DFT results

InAsS [P21/m], +2.4% uniaxial strain along [100], other dimensions held by BEEF-vdW (remark: without LO-TO splitting) => maximum zone-center phonon frequency (no LO-TO splitting) 275 cm^-1
AlGa2Ti [I-4m2] by SevenNet-l3i5 (machine-learned potential) => min. optical phonon freq. at Γ (imag. as negative) 130.6 cm^-1